Task: estimate the HSE06 result for a neutral Cu-on-Te antisite in Cu3ZnTe4 (P-43m) (32-atom cell, from the pure elements) (remark: doubtful: it includes the strain energy of another functional's geometry).
Answer: E$_{form}$ 2.02 eV

Q: What does HSE06 give for a neutral Mn-on-Co antisite (next to 2 Co, 4 Mn and 6 Ni) in Mn3Co4Ni5 (Amm2) (24-atom cell, from the pure elements) (remark: doubtful: it includes the strain energy of another functional's geometry)?
A: The E$_{form}$ is 1.54 eV.

Task: estimate the HSE06 result for a neutral vacancy on the Si sublattice (site 7 of 7) in SnSi$_{7}$C$_{2}$ (Cm) (vs. pure elements, 30 atoms/cell) (remark: doubtful: it includes the strain energy of another functional's geometry).
Answer: E$_{form}$ 2.61 eV

Q: What does r2SCAN give for a neutral vacancy on the Ti sublattice in Ti$_{4}$Pd$_{4}$Zn (I4/mmm) (vs. pure elements, 27 atoms/cell)?
A: The E$_{form}$ is 1.94 eV.

Task: estimate the r2SCAN result for neutral V_Rb (5-fold site) in RbSO2H (C2/m) (supercell size: 40 atoms, reference: pure elements).
Answer: E$_{form}$ 4.36 eV

Q: What does PBEsol give for neutral antisite vanadium on the Ta sublattice (next to 1 Hf, 3 Ta and 12 V) in HfTa$_{3}$V$_{8}$ (P3m1) (vs. pure elements, 36 atoms/cell)?
A: The E$_{form}$ is 0.77 eV.

Q: What does vdW-DF2 give for neutral interstitial Si in Ge$_{3}$Si (I$\bar{4}$2d) (64-atom cell, Ge-rich growth conditions) (remark: doubtful: it includes the strain energy of another functional's geometry)?
A: The E$_{form}$ is 4.77 eV.

Q: What does SevenNet-l3i5 (machine-learned potential) give for neutral antisite S on the Se sublattice (site 3 of 3) in Zn$_{2}$SSe (Pm) (vs. pure elements, 24 atoms/cell)?
A: The E$_{form}$ is -0.17 eV.

Task: estimate the vdW-DF2 result for neutral interstitial In in In$_{2}$NP (Pmm2) (vs. pure elements, 24 atoms/cell) (remark: doubtful: it includes the strain energy of another functional's geometry).
Answer: E$_{form}$ 4.01 eV

Task: estimate the r2SCAN result for neutral antisite Al on the Pt sublattice in PtNiAl$_{2}$ (I$\bar{4}$m2) (vs. pure elements, 36 atoms/cell).
Answer: E$_{form}$ 1.64 eV

Task: estimate the HSE06 result for neutral antisite Rb on the K sublattice in Rb$_{2}$KNbO$_{4}$ (I$\bar{4}$2m) (vs. pure elements, 32 atoms/cell) (remark: doubtful: it includes the strain energy of another functional's geometry).
Answer: E$_{form}$ 0.09 eV

Q: What does r2SCAN+rVV10 give for a neutral vacancy on the K sublattice in RbKAlF$_{5}$ (Pmmm) (vs. pure elements, 32 atoms/cell)?
A: The E$_{form}$ is 7.49 eV.

Task: estimate the r2SCAN result for a neutral C-on-N antisite in Hf3TiC2N2 (P4/mmm) (32-atom cell, from the pure elements).
Answer: E$_{form}$ 1.52 eV

Q: What does vdW-DF2 give for a neutral vacancy on the O sublattice in Ba$_{2}$YHfO$_{6}$ (Fm$\bar{3}$m) (vs. pure elements, 40 atoms/cell) (remark: doubtful: it includes the strain energy of another functional's geometry)?
A: The E$_{form}$ is 0.83 eV.

Task: estimate the LDA result for a neutral vacancy on the Sb sublattice (next to 4 In) in InAl$_{2}$As$_{2}$Sb (P3m1) (vs. pure elements, 48 atoms/cell) (remark: doubtful: it includes the strain energy of another functional's geometry).
Answer: E$_{form}$ 0.99 eV

Q: What does AM05 give for neutral antisite Sn on the Si sublattice (next to 2 Ge, 1 Si and 1 Sn) in Sn$_{5}$Ge$_{3}$Si$_{6}$ (P1) (vs. pure elements, 28 atoms/cell) (remark: doubtful: it includes the strain energy of another functional's geometry)?
A: The E$_{form}$ is -0.01 eV.

Q: What does HSE06 give for a neutral vacancy on the Se sublattice (next to 2 Ag and 2 Sn) in Ag$_{2}$SnSe$_{3}$ (Cm) (vs. pure elements, 36 atoms/cell)?
A: The E$_{form}$ is 1.89 eV.

Q: What does SevenNet-0 (machine-learned potential) give for neutral interstitial K in KTiF$_{2}$Cl$_{2}$ (P4/mmm) (vs. pure elements, 24 atoms/cell)?
A: The E$_{form}$ is -1.00 eV.

Task: estimate the HSE06 result for neutral antisite Ca on the Ta sublattice (site 2 of 2) in Ca$_{3}$TaO$_{6}$ (R$\bar{3}$) (vs. pure elements, 40 atoms/cell) (remark: doubtful: it includes the strain energy of another functional's geometry).
Answer: E$_{form}$ 12.86 eV

Q: What does GAM give for a neutral vacancy on the Sb sublattice (3-fold site) in a sheet of Sb$_{2}$AsS$_{2}$ (vs. pure elements, 30 atoms/cell) (remark: doubtful: it includes the strain energy of another functional's geometry)?
A: The E$_{form}$ is 1.45 eV.

Task: estimate the PBEsol result for a neutral vacancy on the Au sublattice in NiAuZn$_{6}$ (P4/mmm) (vs. pure elements, 32 atoms/cell).
Answer: E$_{form}$ 0.93 eV

Q: What does r2SCAN give for neutral antisite In on the Pt sublattice (next to 4 In and 8 Pt) in WPt$_{6}$In (P4/mmm) (vs. pure elements, 32 atoms/cell)?
A: The E$_{form}$ is 0.94 eV.

Task: estimate the PET-OMat-S (machine-learned potential) result for neutral antisite Y on the Bi sublattice in YAuBi$_{2}$ (P4/mmm) (vs. pure elements, 32 atoms/cell).
Answer: E$_{form}$ -1.18 eV

Q: What does HSE06 give for a neutral vacancy on the Mg sublattice in Mg$_{2}$Y$_{3}$Ag (P4/mmm) (vs. pure elements, 24 atoms/cell) (remark: doubtful: it includes the strain energy of another functional's geometry)?
A: The E$_{form}$ is 1.69 eV.

Q: What does r2SCAN+SOC give for a neutral vacancy on the Ge sublattice (next to 2 Ni, 4 Pt and 2 Ru) in RuPt$_{4}$NiGe$_{4}$ (Amm2) (vs. pure elements, 30 atoms/cell) (remark: doubtful: it includes the strain energy of another functional's geometry)?
A: The E$_{form}$ is 1.98 eV.

Q: What does LDA give for the neutral F interstitial in Cs$_{4}$TlBi$_{3}$ (Pmm2) (vs. pure elements, 32 atoms/cell)?
A: The E$_{form}$ is -4.46 eV.

Task: estimate the r2SCAN result for a neutral vacancy on the Fe sublattice in Yb$_{2}$FeS$_{4}$ (Fd$\bar{3}$m) (vs. pure elements, 28 atoms/cell) (remark: doubtful: it includes the strain energy of another functional's geometry).
Answer: E$_{form}$ 0.65 eV

Task: estimate the MACE-MPA-0 (machine-learned potential) result for a neutral vacancy on the S sublattice (site 1 of 4) in kingstonite (Rh$_{3}$S$_{4}$) (42-atom cell, S-rich growth conditions).
Answer: E$_{form}$ 1.86 eV

Q: What does MACE-MPA-0 (machine-learned potential) give for a neutral Y vacancy (next to 7 Ag and 1 Ga) in Y4Ag3Ga (R-3m) (32-atom cell, from the pure elements)?
A: The E$_{form}$ is 1.97 eV.

Q: What does PBEsol give for a neutral La vacancy (17-fold site) in Mg4La2RhAg (Amm2) (32-atom cell, from the pure elements)?
A: The E$_{form}$ is 2.63 eV.

Task: estimate the HSE06 result for a neutral Mo vacancy (next to 6 Mo and 2 W) in W5Mo3 (Pmm2) (32-atom cell, W-rich) (remark: doubtful: it includes the strain energy of another functional's geometry).
Answer: E$_{form}$ 4.10 eV

Task: estimate the r2SCAN result for a neutral vacancy on the As sublattice (site 6 of 7) in Ga$_{3}$Al$_{4}$As$_{7}$ (Cm) (vs. pure elements, 28 atoms/cell).
Answer: E$_{form}$ 4.23 eV